PBEsol predicts that the Ga2S3 analogue of monolayer α-In2Se3 (in a form that is polar, but stacked as AbBaC, on the polar form's lattice) (remark: not checked against measurements) has a total energy referenced to the polar state of 7.15 meV per 5-atom cell.
r2SCAN gives the Ga2Se3 analogue of monolayer α-In2Se3 (at +4% biaxial strain, in a form with sixfold metals and the middle anion moved along a lattice vector, on the polar form's lattice) (remark: not checked against measurements) a total energy referenced to the polar state of -67.85 meV per 5-atom cell.
LDA predicts that the In2S3 analogue of monolayer α-In2Se3 (in a form with sixfold metals and the middle anion centred (AbCaB), on its own relaxed lattice) (remark: not checked against measurements) has a total energy referenced to the polar state of -46.54 meV per 5-atom cell.
LDA predicts that 1L α-In2Se3 (at -1% biaxial strain, in a form that is polar, but stacked as AbBaC, on the polar form's lattice) (remark: not checked against measurements) has a total energy referenced to the polar state of 12.83 meV per 5-atom cell.